Experimentally, NaF (Fm-3m) has a band gap of 11.5 eV. Calculations on rocksalt NaF (Fm$\bar{3}$m) with HSE06 yield a calculated energy band gap of 8.7 eV.
Calculations on Ca$_{12}$Ti$_{11}$Si(BO$_{3}$)$_{24}$ (P$\bar{1}$) with HSE06 yield a calculated energy band gap of 4.9 eV.